{"compound": "intermediate in the aqueous oxidation of the Si-C bond of Si(OH)F2-CH3 (a cluster model of a low-k organosilicate) by H2O2 with F⁻", "system": "3 further explicit waters, etchant at 1 mol/L, its parts already together, multistep oxidation; at this point: adduct", "method": "B3LYP-D4/C-PCM", "Si–C distance to the leaving group [angstrom]": 1.867}
{"compound": "Si/Ti-terminated Ti5Si3(0001) with adsorbed Ti(CH3CH(CH3)O)4", "method": "detailed balance with unit sticking on rev-vdW-DF2", "remark": "this method missed its lab check on binding energies", "log10(kd/s⁻¹) for desorption at 200 °C": -16.3, "log10(kd/s⁻¹) for desorption at 300 °C": -9.5, "log10(kd/s⁻¹) for desorption at 400 °C": -4.8}
{"compound": "antipolar orthorhombic (Pbca) HfO2 doped with 6.25 cat.% La, charge-compensated by oxygen vacancies on 1.56% of the O sites", "system": "on a (111) polar-phase template at +3% epitaxial strain, in its own energetically favored orientation, one Hf30La2O63 quasirandom configuration", "method": "PBEsol", "remark": "not checked against measurements", "smallest of the three pseudocubic lattice parameters [angstrom]": 5.116, "intermediate pseudocubic lattice parameter [angstrom]": 5.127, "pseudocubic long-axis length [angstrom]": 5.300}
{"compound": "free-standing HfO2 slab (parent phase: antipolar orthorhombic Pbca, orientation: (010), cation layers: 6)", "system": "2 adsorbed H2O per face per 50 Å² surface unit cell, indices based on a 10.0 × 5.2 × 5.0 Å unit cell", "method": "r2SCAN+rVV10", "remark": "this method missed its lab check; the bare film is only metastable", "ΔE_ads per H2O vs. the bare slab (exothermic if negative) [eV]": -2.557}